First-principles data

Si₂AsN₃ (P2₁, monoclinic) by r²SCAN (remark: doubtful: the cell and its end members may not have kept one structure) => excess enthalpy over a mechanical mixture of Pa-3 SiN₂ and Pa-3 SiAs₂ 324.9 meV atom⁻¹